| Formula | Space group | Functional | Remark | Result |
|---|---|---|---|---|
| Cu3Ni4ZrO12 | Im-3 | r2SCAN+U | - | electrons per atom (filled shells, O 2p) 5.0; band centre from the Fermi level (filled shells, O 2p) -3.94 eV |
| trigonal Ti3NbGa2N2 | P3m1, No. 156 | DFT (r2SCAN) | - | absorption of a small sphere in water (400 to 700 nm) 13 μm²/μm³; absorption of a small sphere in water (700 to 1350 nm) 5.2 μm²/μm³ |
| Na2Mn2GeS6 | C2/m | DFT (r2SCAN) | - | electron mass (along b) 1.7 m_e; electron mass (at 5° from a) 3.2 m_e; electron mass (at 5° from the normal to the ab plane) 19 m_e |
| rhombohedral Y3Pt8Ag | R3m, No. 160 | DFT (r2SCAN) | - | nearest neighbours (Pt–Pt) 2.66 Å; nearest neighbours (Y–Pt) 3.00 Å; nearest neighbours (Pt–Ag) 3.07 Å |
| triclinic CdV2(P2O7)2 | P-1, No. 2 | r2SCAN+U | - | magnetisation 0.19 T |
| orthorhombic Y3SiS2 | Immm, No. 71 | DFT (r2SCAN) | - | mean Bader charge (Y) 1.77 e; mean Bader charge (Si) -2.13 e; mean Bader charge (S) -1.58 e |
| rhombohedral Sc4ZnAl3 | R-3m, No. 166 | DFT (r2SCAN) | - | formation energy -0.46 eV/atom |
| tetragonal Sn3AsTe2 | I4/mmm, No. 139 | r2SCAN+rVV10 | - | wavelength (dip in reflectance) 490 nm; reflectance (dip in reflectance) 69 % |
| rhombohedral TlIn2NpBr6 | R3, No. 146 | r2SCAN+U | - | electrons per atom (filled shells, Np 6d) 1.7; electrons per atom (filled shells, Np 5f) 4.2; band centre from the valence band top (filled shells, Np 5f) -0.40 eV; electrons per atom (filled shells, Br 4p) 5.3; band centre from the valence band top (filled shells, Br 4p) -2.49 eV |
| CuAg5 | C2/m | DFT (r2SCAN) | - | colour CIELAB (L*) 95; colour CIELAB (a*) 1; colour CIELAB (b*) 14; colour CIELAB (C*) 14 |
| tetragonal SrPdPtGa2 | P4/nmm, No. 129 | DFT (r2SCAN) | - | elastic constant (C11) 136 GPa; elastic constant (C12) 67.6 GPa; elastic constant (C13) 89.4 GPa; elastic constant (C33) 125 GPa; elastic constant (C44) 33.7 GPa; elastic constant (C66) 10.6 GPa |
| orthorhombic SrZn(CN2)2 | Cmcm, No. 63 | DFT (r2SCAN) | - | electron mass (along a) 0.65 m_e; electron mass (along c) 0.85 m_e; electron mass (along b) 3.6 m_e |
| tetragonal TlBi4F13 | I-4, No. 82 | DFT (r2SCAN) | - | distance to the next valence band 0.79 eV |
| monoclinic NiSc2B4O10 | P2_1/c, No. 14 | hybrid DFT (HSE06) | - | sizes of the largest moments within atomic spheres (Ni) 1.68 μB |
| orthorhombic Ba5Bi4 | Cmce, No. 64 | hybrid DFT (HSE06) | - | computed least direct gap 0.78 eV; computed band gap with spin-orbit coupling 0.25 eV; computed least direct gap with spin-orbit coupling 0.52 eV |
| rhombohedral Sc3Ni8Cu | R3m, No. 160 | DFT (r2SCAN) | metallic, and in good metals electrons carry most of the heat | bulk over shear modulus 2.25; longitudinal sound speed 5.99 km/s; transverse sound speed 3.16 km/s; mean sound speed 3.54 km/s; Debye temperature 450 K; minimum lattice thermal conductivity 1.2 W/(m K) |